We ran LAK on r2SCAN geometries on a Zn atom (bonded to 5 O; to 4 O without the defect; 3.61 Å from the defect) at an O vacancy (charge 0; the missing O was bonded to 2 In and 1 Ga; nearest metals Ga at 1.1 Å, In at 2.0 Å, In at 3.0 Å, Zn at 3.2 Å and In at 3.6 Å) in a-InGaZnO4 model prepared by cooling at 270 K/ps (remark: such values missed their lab check; a learned potential made the glass; includes a lasting rearrangement of the glass) and found that its quadrupole coupling C_Q of ⁶⁷Zn is 12.2 MHz.